DFT results

[vdW-DF-C09] orthorhombic NbOS (Cmmm): mean density of states in a window of roughly ±0.2 eV centred on EF = 0.529 states/eV per atom